Relaxed structures from a DFT study of interstitial H near the interface of orthorhombic HfO2(100) on amorphous SiO2

They can include metastable forms and reference structures, such as a clean host or a free molecule. Learned potentials proposed many of the starting structures, and made any amorphous part.

A periodic cell (HHf50O174Si37, charge -1), relaxed in r2SCAN:
262
Lattice="11.2608 0 0 0.0512 11.2991 0 0 0 25.829" pbc="T T T"
O 9.644 7.98 0.015
O 11.154 10.219 0.04
O 6.708 1.076 0.115
O 2.881 6.013 0.126
O 4.925 7.646 0.223
O 9.275 1.906 0.295
O 0.353 6.78 0.32
O 7.231 8.851 0.262
O 4.872 4.152 0.363
O 2.439 10.918 0.385
Hf 2.383 1.837 0.947
Hf 9.076 4.127 0.946
Hf 1.119 4.984 0.988
Hf 3.536 9.302 1.111
Hf 11.246 8.578 1.206
Hf 5.876 2.802 1.316
Hf 4.616 5.859 1.276
Hf 6.792 10.694 1.255
Hf 10.411 0.614 1.448
Hf 8.184 7.388 1.404
O 8.745 10.702 1.746
O 4.222 1.606 1.758
O 10.86 3.707 1.845
O 6.552 6.193 1.855
O 1.852 8.416 1.885
O 7.655 3.323 2.388
O 1.996 3.377 2.411
O 5.306 10.038 2.395
O 0.934 1.087 2.451
O 3.141 5.544 2.57
O 8.858 5.589 2.568
O 9.875 7.909 2.56
O 6.464 1.016 2.687
O 4.139 7.853 2.663
O 10.981 10.193 2.686
O 0.696 6.117 2.94
O 5.274 4.029 2.97
O 7.465 8.625 2.994
O 3.011 10.666 2.995
O 9.75 1.632 3.113
Hf 4.595 0.534 3.578
Hf 0.245 2.85 3.605
Hf 7.039 5.095 3.64
Hf 2.414 7.272 3.636
Hf 9.216 9.673 3.712
Hf 7.888 1.84 4.02
Hf 3.41 4.044 3.969
Hf 10.249 6.294 4.021
Hf 5.61 8.506 3.98
Hf 1.272 10.83 3.974
O 3.404 1.931 4.388
O 10.299 4.234 4.534
O 5.795 6.462 4.469
O 1.249 8.754 4.491
O 8.039 11.075 4.519
O 0.49 1.291 5.021
O 7.323 3.583 5.023
O 2.744 5.754 5.022
O 9.541 8.101 5.042
O 4.994 10.306 4.993
O 6.069 1.344 5.229
O 1.645 3.531 5.176
O 8.442 5.838 5.204
O 3.943 7.996 5.306
O 10.641 10.362 5.268
O 6.948 8.827 5.643
O 4.625 4.164 5.667
O 0.181 6.546 5.71
O 2.407 11.01 5.722
O 9.105 2.011 5.764
Hf 6.678 10.876 6.138
Hf 2.283 1.793 6.232
Hf 9.037 4.069 6.284
Hf 4.586 6.176 6.339
Hf 0.075 8.631 6.258
Hf 10.384 0.687 6.6
Hf 1.319 5.106 6.603
Hf 8.113 7.459 6.581
Hf 3.6 9.604 6.643
Hf 5.718 2.84 6.873
O 4.082 1.578 7.089
O 6.467 6.364 7.088
O 10.886 3.91 7.154
O 1.872 8.551 7.159
O 8.616 10.817 7.158
O 2.975 5.804 7.517
O 0.858 1.15 7.6
O 9.887 7.957 7.644
O 5.382 10.184 7.616
H 8.086 0.188 7.707
O 6.673 1.001 7.823
O 7.548 3.461 7.764
O 8.771 5.676 7.807
O 10.965 10.217 7.82
O 2.044 3.377 7.888
O 4.247 7.943 7.919
O 5.103 4.521 8.128
O 0.72 6.197 8.344
O 7.526 8.57 8.349
O 9.712 1.75 8.405
O 3.064 10.752 8.393
Hf 4.777 0.687 8.907
Hf 0.212 2.865 8.925
Hf 6.936 5.291 8.859
Hf 2.484 7.34 8.866
Hf 9.235 9.653 8.949
Hf 10.183 6.386 9.178
Hf 1.236 10.751 9.152
Hf 3.588 3.744 9.341
Hf 5.677 8.707 9.278
Hf 7.829 1.996 9.37
O 5.753 6.651 9.732
O 1.19 8.697 9.656
O 10.283 4.318 9.817
O 8.278 11.219 9.915
O 3.447 1.779 10.034
O 0.579 1.185 10.11
O 2.785 5.755 10.195
O 9.581 8.118 10.251
O 5.167 10.449 10.256
O 7.24 3.767 10.412
O 8.399 5.965 10.391
O 10.678 10.303 10.376
O 1.611 3.467 10.597
O 3.874 8.164 10.561
O 6.223 1.424 10.665
O 4.679 4.215 11.019
O 0.036 6.526 11.008
O 7.003 8.921 10.977
O 9.071 2.216 11.142
O 2.196 10.75 11.152
Hf 4.46 6.358 11.388
Hf 2.12 1.49 11.541
Hf 9.016 4.272 11.472
Hf 0.162 8.617 11.45
Hf 9.942 0.418 11.63
Hf 6.707 10.9 11.675
Hf 1.28 5.212 11.77
Hf 8.203 7.523 11.847
Hf 5.938 3.018 12.125
O 6.367 6.272 12.172
O 1.836 8.177 12.332
Hf 3.359 9.444 12.29
O 10.822 3.977 12.475
O 0.236 1.473 12.63
O 8.453 11.041 12.571
O 3.033 5.75 12.785
O 9.869 8.156 12.879
O 10.974 10.295 12.92
O 3.45 0.949 12.971
O 8.777 5.773 12.985
O 6.075 1.238 13.148
O 5.182 10.318 13.09
O 1.901 3.237 13.233
O 7.495 3.75 13.25
O 4.607 7.673 13.16
Si 0.275 2.882 13.397
O 4.545 3.388 13.57
Si 6.081 7.146 13.573
O 7.268 8.196 13.563
O 0.815 5.801 13.712
Si 4.775 0.474 13.781
Si 10.315 9.27 13.996
Si 7.827 5.113 14.145
O 2.74 9.825 14.18
Si 2.284 6.09 14.264
Si 3.162 3.479 14.353
O 6.48 5.94 14.634
O 0.314 8.706 14.828
O 11.025 2.728 14.876
O 2.89 4.859 15.139
O 9.182 9.609 15.106
O 2.532 7.392 15.169
Si 1.895 8.886 15.16
O 4.748 0.648 15.414
O 2.841 2.328 15.458
O 8.726 4.963 15.48
O 0.407 0.304 15.949
Si 11.055 1.774 16.177
Si 4.083 1.815 16.352
O 9.5 7.356 16.434
O 5.028 3.147 16.512
O 9.5 1.568 16.576
Si 9.198 8.948 16.597
Si 9.412 5.77 16.712
O 1.819 9.497 16.688
O 10.812 5.027 17.061
Si 0.595 10.46 17.119
O 0.573 2.625 17.312
O 7.476 3.089 17.265
O 7.772 9.155 17.397
O 10.434 9.681 17.375
Si 6.017 3.59 17.71
Si 8.668 2.175 17.815
O 3.662 1.399 17.87
Si 11.064 3.805 18.11
O 6.077 5.165 18.115
O 8.622 5.569 18.094
O 0.926 11.296 18.473
O 8.014 0.958 18.639
O 9.7 3.096 18.674
Si 7.063 8.914 18.862
O 5.553 2.766 19.022
Si 7.319 5.808 18.976
O 5.45 9.069 19.152
Si 4.248 1.866 19.328
O 0.684 4.302 19.343
O 7.29 7.38 19.265
O 1.272 6.891 19.665
Si 8.42 0.095 19.938
O 7.79 9.936 19.885
Si 0.34 10.942 19.936
O 10.051 11.279 20.017
O 4.723 0.562 20.131
O 0.535 9.359 20.05
O 3.287 2.677 20.372
O 7.457 5.066 20.398
Si 1.16 5.431 20.361
O 3.075 8.726 20.39
Si 1.539 8.228 20.549
Si 4.684 8.79 20.579
O 2.629 5.114 20.923
O 1 0.464 21.112
O 7.96 0.908 21.23
O 5.076 4.37 21.186
O 5.201 7.438 21.31
Si 3.566 3.917 21.42
O 0.166 5.522 21.64
Si 4.69 0.189 21.711
Si 6.577 4.629 21.678
O 5.067 9.918 21.683
O 1.058 7.94 22.072
O 7.219 3.273 22.25
O 3.261 0.443 22.354
Si 7.239 1.678 22.414
Si 1.689 0.678 22.545
O 5.747 1.076 22.552
O 6.497 5.783 22.814
Si 0.44 6.62 22.81
Si 5.459 7.032 22.864
O 3.382 3.681 23.017
O 1.394 2.159 23.128
O 4.071 6.702 23.6
O 1.223 10.897 23.646
O 10.345 6.77 23.664
O 6.16 8.229 23.725
O 8.114 1.408 23.751
O 1.61 6.208 23.823
Si 2.513 2.861 24.123
Si 2.814 6.966 24.627
O 3.306 1.733 24.939
O 2.645 8.491 25.128
Si 7.915 1.921 25.248
Si 5.852 8.683 25.231
Si 1.135 11.063 25.238
Si 10.149 6.436 25.259
O 1.874 3.581 25.485
O 10.646 4.795 25.51
O 7.422 3.423 25.584
O 5.182 10.109 25.61
O 0.574 1.233 25.752
O 8.595 5.892 25.792

A periodic cell (HHf50O174Si37, charge -1), relaxed in r2SCAN:
262
Lattice="11.2608 0 0 0.0512 11.2991 0 0 0 25.829" pbc="T T T"
O 9.634 7.96 0.008
O 11.153 10.204 0.016
O 6.696 1.06 0.135
O 2.871 6 0.157
O 4.934 7.618 0.211
O 9.263 1.895 0.293
O 0.338 6.754 0.322
O 7.231 8.832 0.263
O 4.85 4.129 0.412
O 2.437 10.903 0.383
Hf 2.385 1.828 0.953
Hf 9.065 4.1 0.957
Hf 1.086 4.952 0.982
Hf 3.537 9.286 1.094
Hf 11.238 8.565 1.19
Hf 4.614 5.855 1.295
Hf 6.798 10.675 1.262
Hf 10.414 0.598 1.431
Hf 5.865 2.779 1.355
Hf 8.183 7.365 1.41
O 8.75 10.69 1.733
O 4.208 1.585 1.778
O 10.857 3.668 1.84
O 6.55 6.162 1.874
O 1.847 8.393 1.869
O 0.937 1.075 2.438
O 7.662 3.296 2.41
O 2.006 3.37 2.436
O 5.3 10.03 2.389
O 3.182 5.54 2.637
O 8.845 5.564 2.576
O 4.144 7.848 2.634
O 9.883 7.878 2.554
O 6.444 1 2.709
O 10.993 10.174 2.654
O 0.701 6.076 2.942
O 5.277 3.983 3.025
O 7.47 8.613 2.981
O 3.003 10.661 3.015
O 9.758 1.59 3.109
Hf 4.579 0.5 3.602
Hf 0.248 2.821 3.626
Hf 2.408 7.279 3.603
Hf 7.035 5.066 3.664
Hf 9.241 9.645 3.713
Hf 7.913 1.779 4.015
Hf 3.407 4.045 4.011
Hf 10.24 6.229 4.028
Hf 5.629 8.536 3.953
Hf 1.239 10.84 3.981
O 3.468 1.951 4.458
O 10.26 4.164 4.519
O 5.799 6.473 4.469
O 1.253 8.746 4.465
O 8.011 11.015 4.484
O 0.518 1.279 5.015
O 7.257 3.514 5.037
O 9.511 8.042 5.034
O 5.026 10.295 5.003
O 2.746 5.8 5.098
O 1.661 3.54 5.212
O 8.431 5.755 5.239
O 3.925 8.039 5.221
O 10.647 10.334 5.217
O 6.117 1.27 5.29
O 4.641 4.247 5.713
O 0.18 6.475 5.69
O 6.888 8.755 5.675
O 2.433 11.028 5.721
O 9.101 1.946 5.755
Hf 0.086 8.549 6.204
Hf 6.782 10.823 6.248
Hf 2.247 1.785 6.268
Hf 4.548 6.33 6.267
Hf 9.072 3.977 6.354
Hf 5.786 2.851 6.633
Hf 8.077 7.384 6.598
Hf 3.607 9.617 6.599
Hf 10.257 0.55 6.707
Hf 1.381 5.133 6.655
O 10.937 4.041 7.137
O 6.381 6.208 7.111
O 1.957 8.384 7.058
O 8.614 10.674 7.073
O 4.078 1.705 7.166
O 0.779 1.146 7.611
O 9.848 7.903 7.611
O 5.358 10.203 7.628
O 7.485 3.466 7.666
O 3.164 5.631 7.692
O 11.184 9.967 7.678
O 4.282 7.94 7.843
O 6.489 1.133 7.942
O 1.982 3.376 7.909
O 8.736 5.633 7.852
O 9.611 2.175 8.308
O 7.491 8.536 8.329
O 5.196 3.92 8.429
O 0.767 6.244 8.35
O 3.018 10.753 8.364
H 10.03 0.188 8.584
Hf 9.276 9.761 8.816
Hf 4.685 0.631 8.923
Hf 0.161 2.942 8.925
Hf 6.896 5.202 8.886
Hf 2.498 7.413 8.857
Hf 1.147 10.823 9.117
Hf 10.158 6.434 9.167
Hf 7.856 1.95 9.328
Hf 3.397 4.037 9.337
Hf 5.696 8.676 9.267
O 5.656 6.578 9.68
O 1.232 8.738 9.651
O 3.471 1.944 9.948
O 10.317 4.401 9.866
O 8.227 11.251 9.949
O 0.541 1.267 10.102
O 2.709 5.831 10.248
O 9.559 8.171 10.213
O 5.123 10.44 10.228
O 7.26 3.721 10.387
O 8.364 5.977 10.381
O 10.701 10.315 10.375
O 3.87 8.184 10.527
O 6.111 1.477 10.603
O 1.591 3.548 10.619
O 11.262 6.576 11.017
O 6.951 8.935 10.969
O 9.1 2.223 11.127
O 4.615 4.293 11.052
O 2.232 10.846 11.09
Hf 4.439 6.399 11.427
Hf 0.146 8.639 11.426
Hf 2.14 1.57 11.479
Hf 9.005 4.286 11.468
Hf 9.95 0.429 11.638
Hf 6.714 10.949 11.627
Hf 1.218 5.271 11.829
Hf 8.212 7.564 11.812
Hf 5.88 3.059 12.092
O 6.362 6.346 12.142
Hf 3.351 9.505 12.24
O 1.836 8.235 12.305
O 10.799 4.002 12.514
O 0.271 1.495 12.611
O 8.439 11.062 12.563
O 3.001 5.799 12.812
O 3.469 1.041 12.913
O 9.874 8.182 12.871
O 10.969 10.326 12.921
O 8.766 5.809 12.963
O 5.165 10.373 13.039
O 6.089 1.281 13.113
O 1.887 3.295 13.246
O 7.456 3.801 13.203
O 4.607 7.73 13.152
Si 0.275 2.888 13.402
O 7.285 8.254 13.539
O 4.539 3.434 13.59
Si 6.091 7.216 13.552
Si 4.777 0.528 13.737
O 0.79 5.867 13.76
Si 10.322 9.288 13.993
Si 7.806 5.151 14.115
O 2.738 9.885 14.137
Si 2.274 6.133 14.294
Si 3.149 3.522 14.363
O 6.473 5.998 14.605
O 0.332 8.736 14.816
O 11.005 2.71 14.872
Si 1.915 8.938 15.131
O 9.195 9.621 15.112
O 2.872 4.895 15.163
O 2.562 7.448 15.161
O 4.741 0.687 15.37
O 2.826 2.357 15.453
O 8.698 4.975 15.453
O 0.392 0.304 15.956
Si 11.035 1.77 16.181
Si 4.075 1.836 16.331
O 9.506 7.354 16.412
O 5.017 3.168 16.504
O 9.482 1.562 16.588
Si 9.213 8.945 16.596
Si 9.398 5.768 16.686
O 1.85 9.533 16.664
O 10.791 5.014 17.038
Si 0.608 10.459 17.118
O 0.555 2.62 17.315
O 7.465 3.1 17.259
O 7.788 9.147 17.403
O 10.458 9.66 17.378
Si 6.006 3.602 17.704
O 3.662 1.401 17.847
Si 8.65 2.183 17.82
Si 11.048 3.808 18.103
O 6.066 5.176 18.114
O 8.608 5.577 18.071
O 0.949 11.276 18.48
O 7.985 0.977 18.652
O 9.684 3.105 18.676
Si 7.067 8.909 18.864
O 5.543 2.771 19.011
Si 7.316 5.811 18.97
O 5.45 9.053 19.148
Si 4.242 1.861 19.308
O 0.673 4.314 19.328
O 7.3 7.379 19.28
O 1.27 6.894 19.672
Si 8.414 0.1 19.935
O 7.781 9.942 19.886
Si 0.335 10.937 19.934
O 10.047 11.282 19.969
O 4.717 0.552 20.105
O 0.521 9.356 20.085
O 3.283 2.666 20.362
O 7.457 5.053 20.384
Si 1.161 5.427 20.357
O 3.069 8.732 20.388
Si 1.536 8.225 20.563
Si 4.68 8.783 20.575
O 2.631 5.101 20.912
O 0.975 0.471 21.115
O 7.986 0.897 21.247
O 5.077 4.353 21.184
O 5.179 7.429 21.313
Si 3.565 3.903 21.413
O 0.174 5.507 21.642
Si 4.686 0.187 21.687
Si 6.58 4.619 21.667
O 5.07 9.917 21.67
O 1.073 7.919 22.089
O 7.23 3.269 22.243
O 3.255 0.44 22.328
Si 7.237 1.674 22.411
Si 1.686 0.673 22.538
O 5.739 1.082 22.522
O 6.499 5.775 22.801
Si 0.449 6.598 22.819
Si 5.452 7.016 22.863
O 3.379 3.665 23.011
O 1.391 2.15 23.132
O 4.074 6.666 23.612
O 1.236 10.884 23.638
O 10.348 6.744 23.665
O 6.154 8.217 23.717
O 8.085 1.399 23.763
O 1.612 6.178 23.838
Si 2.514 2.847 24.123
Si 2.818 6.936 24.641
O 3.307 1.721 24.941
O 2.651 8.467 25.124
Si 5.857 8.664 25.227
Si 1.138 11.052 25.229
Si 7.893 1.91 25.259
Si 10.139 6.413 25.258
O 1.875 3.568 25.485
O 10.633 4.768 25.51
O 7.4 3.409 25.606
O 5.182 10.088 25.608
O 0.576 1.221 25.743
O 8.59 5.868 25.8

A periodic cell (HHf50O174Si37, charge -1), relaxed in r2SCAN:
262
Lattice="11.2608 0 0 0.0512 11.2991 0 0 0 25.829" pbc="T T T"
O 9.631 7.973 0.003
O 11.146 10.216 0.017
O 6.688 1.07 0.13
O 2.863 6.008 0.165
O 4.923 7.627 0.214
O 9.256 1.903 0.302
O 0.332 6.764 0.32
O 7.223 8.839 0.26
O 4.84 4.135 0.401
O 2.429 10.909 0.386
Hf 9.059 4.114 0.95
Hf 2.38 1.835 0.954
Hf 1.079 4.96 0.975
Hf 3.532 9.289 1.096
Hf 11.239 8.576 1.185
Hf 5.854 2.786 1.346
Hf 4.603 5.858 1.295
Hf 6.789 10.683 1.255
Hf 10.408 0.605 1.437
Hf 8.181 7.374 1.398
O 8.743 10.695 1.732
O 4.202 1.589 1.78
O 10.849 3.676 1.838
O 6.545 6.171 1.854
O 1.842 8.404 1.876
O 0.934 1.079 2.45
O 7.651 3.308 2.403
O 1.994 3.379 2.433
O 5.3 10.037 2.391
O 9.88 7.89 2.545
O 3.179 5.545 2.644
O 8.846 5.574 2.555
O 4.137 7.855 2.634
O 6.444 1.006 2.704
O 10.985 10.182 2.658
O 0.7 6.087 2.931
O 5.262 3.992 3.011
O 7.465 8.613 2.982
O 3.005 10.657 3.014
O 9.75 1.606 3.112
Hf 4.579 0.512 3.607
Hf 0.24 2.83 3.616
Hf 7.015 5.085 3.632
Hf 2.409 7.276 3.614
Hf 9.231 9.641 3.707
Hf 7.897 1.803 4.009
Hf 3.391 4.046 4.017
Hf 10.248 6.263 4.012
Hf 5.616 8.539 3.957
Hf 1.252 10.829 3.978
O 3.451 1.951 4.456
O 10.267 4.198 4.516
O 5.774 6.475 4.456
O 1.234 8.73 4.47
O 8.039 11.039 4.493
O 0.482 1.275 5.021
O 7.239 3.543 5.024
O 9.508 8.055 5.034
O 5.021 10.304 5.008
O 2.713 5.79 5.105
O 1.634 3.526 5.213
O 8.402 5.794 5.172
O 3.909 8.036 5.23
O 10.665 10.31 5.218
O 6.109 1.282 5.265
O 4.621 4.236 5.708
O 0.153 6.48 5.702
O 6.881 8.761 5.667
O 2.427 11.028 5.718
O 9.087 1.998 5.756
Hf 0.087 8.567 6.232
Hf 6.794 10.843 6.236
Hf 2.241 1.795 6.299
Hf 9.02 4.073 6.278
Hf 4.539 6.313 6.28
Hf 10.292 0.591 6.582
Hf 5.765 2.848 6.644
Hf 8.053 7.375 6.581
Hf 3.625 9.629 6.609
Hf 1.347 5.089 6.68
O 6.39 6.163 7.092
O 1.919 8.488 7.087
O 8.626 10.679 7.085
O 4.074 1.689 7.17
O 10.831 3.94 7.193
O 0.795 1.11 7.604
O 7.521 3.425 7.639
O 9.86 7.921 7.604
O 5.399 10.172 7.645
O 3.13 5.622 7.66
O 8.78 5.658 7.784
O 4.25 7.919 7.831
O 11.035 10.134 7.757
O 6.508 1.11 7.904
O 1.908 3.37 7.925
O 0.75 6.299 8.284
O 7.49 8.464 8.321
O 9.679 1.54 8.387
O 5.199 3.868 8.425
O 3.048 10.749 8.36
Hf 9.256 9.61 8.772
Hf 4.718 0.615 8.939
Hf 6.971 5.139 8.903
Hf 2.477 7.401 8.861
H 7.337 11.174 8.933
Hf 11.174 2.864 8.958
Hf 1.204 10.845 9.134
Hf 10.194 6.423 9.194
Hf 7.915 2.1 9.332
Hf 3.36 3.97 9.344
Hf 5.673 8.6 9.295
O 1.2 8.788 9.616
O 5.663 6.522 9.658
O 7.95 11.057 9.685
O 3.482 1.87 9.934
O 10.747 4.558 10.096
O 0.542 1.25 10.17
O 2.666 5.787 10.182
O 9.541 8.153 10.205
O 8.407 5.935 10.313
O 5.07 10.392 10.254
O 10.566 10.399 10.281
O 7.084 3.731 10.522
O 3.831 8.124 10.505
O 6.147 1.416 10.587
O 1.718 3.466 10.709
O 0.068 6.72 10.988
O 6.899 8.855 10.965
O 9.119 2.111 11.112
O 4.548 4.237 11.071
O 2.192 10.815 11.109
Hf 9.02 4.165 11.323
Hf 4.405 6.314 11.407
Hf 0.15 8.709 11.407
Hf 2.179 1.586 11.518
Hf 6.653 10.892 11.643
Hf 10.121 0.458 11.696
Hf 1.089 5.207 11.742
Hf 8.208 7.502 11.813
Hf 5.874 3.027 12.119
O 6.336 6.292 12.113
Hf 3.356 9.478 12.246
O 1.805 8.286 12.319
O 8.48 10.993 12.305
O 10.762 3.901 12.538
O 0.359 1.457 12.724
O 2.908 5.787 12.733
O 9.869 8.179 12.845
O 3.519 1.016 12.914
O 8.747 5.77 12.888
O 10.976 10.306 12.947
O 6.124 1.218 13.124
O 4.588 7.673 13.132
O 5.172 10.325 13.09
O 7.463 3.728 13.226
O 1.896 3.274 13.295
Si 0.297 2.882 13.472
Si 6.076 7.155 13.526
O 7.266 8.205 13.514
O 4.545 3.425 13.631
O 0.718 5.827 13.704
Si 4.803 0.497 13.768
Si 10.31 9.247 13.995
Si 7.829 5.101 14.067
O 2.742 9.88 14.143
Si 2.206 6.111 14.219
Si 3.151 3.527 14.389
O 6.49 5.946 14.574
O 0.315 8.722 14.828
O 11.005 2.706 14.934
O 2.839 4.917 15.132
O 2.518 7.421 15.094
Si 1.907 8.918 15.113
O 9.178 9.603 15.102
O 4.751 0.681 15.395
O 8.733 4.972 15.411
O 2.831 2.364 15.488
O 0.406 0.292 15.973
Si 11.044 1.75 16.227
Si 4.084 1.835 16.349
O 9.515 7.345 16.404
O 5.022 3.168 16.518
O 9.491 1.529 16.635
Si 9.213 8.931 16.593
Si 9.403 5.755 16.661
O 1.853 9.496 16.655
O 10.792 4.998 17.041
Si 0.621 10.43 17.118
O 7.472 3.101 17.259
O 0.556 2.597 17.368
O 7.792 9.139 17.404
O 10.459 9.648 17.372
Si 6.014 3.604 17.71
Si 8.646 2.183 17.841
O 3.677 1.394 17.865
O 8.599 5.576 18.042
Si 11.043 3.805 18.12
O 6.064 5.177 18.121
O 0.978 11.234 18.484
O 7.961 0.992 18.681
O 9.674 3.114 18.695
Si 7.078 8.906 18.869
O 5.557 2.773 19.022
Si 7.324 5.81 18.962
O 5.462 9.057 19.158
Si 4.258 1.862 19.321
O 0.669 4.323 19.34
O 7.309 7.376 19.287
O 1.28 6.902 19.681
O 10.006 0.005 19.943
Si 8.421 0.099 19.941
O 7.802 9.935 19.887
Si 0.341 10.933 19.935
O 4.734 0.556 20.121
O 0.502 9.353 20.12
O 3.294 2.666 20.371
O 7.469 5.051 20.378
Si 1.165 5.435 20.363
O 3.07 8.752 20.386
Si 1.543 8.233 20.573
Si 4.682 8.789 20.579
O 2.632 5.102 20.921
O 0.981 0.475 21.112
O 5.082 4.362 21.182
O 8.002 0.872 21.271
O 5.168 7.429 21.317
Si 3.572 3.906 21.416
O 0.175 5.517 21.646
Si 4.693 0.187 21.7
Si 6.588 4.62 21.659
O 5.075 9.916 21.682
O 1.103 7.917 22.105
O 7.233 3.264 22.232
O 3.26 0.44 22.338
Si 7.246 1.671 22.415
Si 1.689 0.679 22.536
O 5.748 1.078 22.538
O 6.504 5.776 22.795
Si 0.456 6.602 22.823
Si 5.45 7.011 22.863
O 3.391 3.668 23.016
O 1.397 2.156 23.13
O 4.074 6.662 23.62
O 1.231 10.896 23.64
O 10.352 6.759 23.662
O 6.15 8.214 23.719
O 8.096 1.409 23.769
O 1.61 6.17 23.849
Si 2.518 2.853 24.123
Si 2.815 6.938 24.643
O 3.306 1.727 24.947
O 2.642 8.47 25.126
Si 5.847 8.668 25.225
Si 1.132 11.063 25.23
Si 7.89 1.919 25.262
Si 10.135 6.425 25.252
O 1.872 3.574 25.483
O 10.628 4.778 25.506
O 7.396 3.419 25.604
O 5.175 10.094 25.606
O 0.57 1.231 25.75
O 8.584 5.881 25.784
